Simulation summary

amorphous SiO2 surface with OH at an areal density of 4.1 nm⁻², surface O atom (bonded to H and Si, and to Al of the adsorbate; donating an H bond to O; 0.1 Å below the adsorbate-free surface's top heavy atom) beside intact adsorbed AlMeCl2, 0.69 nm⁻² coverage by r2SCAN on r2SCAN+rVV10 geometries (remark: one small patch, and a learned potential made the glass; the surface is metastable, as it has a lower form) → Bader atomic charge q(O) in the electronic ground state -1.58 e, atoms-in-molecules (AIM) charge on O with the core vacancy present and its charge counted -0.92 e
amorphous HfO2 with 6.7 OH per nm², surface O atom (bonded to H and Hf, and to Zr of the adsorbate; level with the adsorbate-free surface's top heavy atom; one of 2 alike) beside reacted Zr(NMe2)4 (turned into C8H25N4Zr (with H from the slab, on Hf and O)), coverage 0.84 per nm² by r2SCAN on r2SCAN+rVV10 geometries (remark: one small patch, and a learned potential made the glass; other products may be lower) → Bader atomic charge q(O) in the electronic ground state -1.34 e, atoms-in-molecules (AIM) charge on O with the core vacancy present and its charge counted -0.82 e, spread of initial-state O 1s binding-energy shifts over like sites (maximum minus minimum) 0.11 eV